| crystal | symmetry | method | volume [A^3/atom] |
|---|---|---|---|
| BiZr2O2 | I4/mmm, #139 | r2SCAN+rVV10 | 16.1 |